First-principles data

According to DFT-r2SCAN, LuInTeSe (Cm) (remark: doubtful: the cell and its end members may not have kept one structure) has a mixing energy relative to LuInSe2 and LuInTe2 in the R3m structure of 3.972 meV atom⁻¹.